hydroxyl-terminated alpha-Al2O3(0001) with 5.1 terminal and 5.1 bridging OH groups per square nanometer, surface Al atom (bonded to 4 O, and to N of the adsorbate; 1.6 Å below the adsorbate-free surface's top heavy atom) beside intact adsorbed aniline, θ = 0.73 nm⁻² | r2SCAN+rVV10 (remark: at best metastable, as a reacted form is lower; a bond of the surface opens) | Al-O bond length (min) 1.73 angstrom | Al-O bond length (max) 2.02 angstrom | Al–N(ads) bond length 2.03 angstrom